Simulation summary

With r²SCAN, we obtain for the neutral Ba vacancy in BaZrIr (P4/nmm) (24-atom cell) a mean radial shift ⟨Δr⟩ of the defect's first neighbours (negative if inward) of -0.068 angstrom and a largest atomic shift in the host crystal of 0.282 angstrom.
Calculations on the neutral Au vacancy in Co2AuSe4 (I41/amd) (28-atom cell) with r²SCAN yield a mean radial shift ⟨Δr⟩ of the defect's first neighbours (negative if inward) of -0.061 angstrom and a largest atomic shift in the host crystal of 0.063 angstrom.
With r²SCAN, we obtain for the neutral N vacancy in TaMo2CN2 (P-6m2) (24-atom cell) a mean radial shift ⟨Δr⟩ of the defect's first neighbours (negative if inward) of 0.007 angstrom and a largest atomic shift in the host crystal of 0.066 angstrom.
With r²SCAN, we obtain for a neutral Te antisite on the Cd site (site 1 of 4) in Cd2ZnS2Te (P3m1) (36-atom cell) a mean radial shift ⟨Δr⟩ of the defect's first neighbours (negative if inward) of 0.190 angstrom and a largest atomic shift in the host crystal of 0.266 angstrom.
Calculations on the neutral W vacancy (site 3 of 7) in Ta4NbW11 (P-4m2) (32-atom cell) with r²SCAN yield a mean radial shift ⟨Δr⟩ of the defect's first neighbours (negative if inward) of -0.028 angstrom and a largest atomic shift in the host crystal of 0.117 angstrom.
Calculations on the neutral Sb vacancy in Sc6WSb2 (P31m) (27-atom cell) with r²SCAN yield a mean radial shift ⟨Δr⟩ of the defect's first neighbours (negative if inward) of 0.006 angstrom and a largest atomic shift in the host crystal of 0.122 angstrom.
With r²SCAN, we obtain for the neutral Ga vacancy (site 2 of 2) in InGa6P7 (R3) (28-atom cell) a mean radial shift ⟨Δr⟩ of the defect's first neighbours (negative if inward) of -0.044 angstrom and a largest atomic shift in the host crystal of 0.179 angstrom.
With rVV10, we obtain for a neutral vanadium antisite on the Se site (site 1 of 3) in Mo3VSe3Te5 (P3m1) (36-atom cell) (remark: doubtful) a mean radial shift ⟨Δr⟩ of the defect's first neighbours (negative if inward) of 0.251 angstrom and a largest atomic shift in the host crystal of 0.291 angstrom.
With r²SCAN, we obtain for a neutral Ga vacancy (next to 4 N) in InGa2N2As (P3m1) (48-atom cell) a mean radial shift ⟨Δr⟩ of the defect's first neighbours (negative if inward) of 0.395 angstrom and a largest atomic shift in the host crystal of 0.755 angstrom.
With r²SCAN, we obtain for the neutral Ru vacancy in TaRuCoZn (F-43m) (32-atom cell) a mean radial shift ⟨Δr⟩ of the defect's first neighbours (negative if inward) of -0.096 angstrom and a largest atomic shift in the host crystal of 0.102 angstrom.
Calculations on the neutral Tl vacancy in TlZnCl3 (C2/m) (30-atom cell) with GGA-PBEsol yield a mean radial shift ⟨Δr⟩ of the defect's first neighbours (negative if inward) of 0.176 angstrom and a largest atomic shift in the host crystal of 0.469 angstrom.
With HSE, we obtain for the neutral S vacancy (2-fold site) in Ge2TeS2 (Cc) (30-atom cell) a mean radial shift ⟨Δr⟩ of the defect's first neighbours (negative if inward) of -0.234 angstrom and a largest atomic shift in the host crystal of 0.361 angstrom.